[r2SCAN+D4] CdZn4SeTe4 in R3m, +2.4% biaxial strain in the (10-10) plane: volume = 29.1 Å³ per atom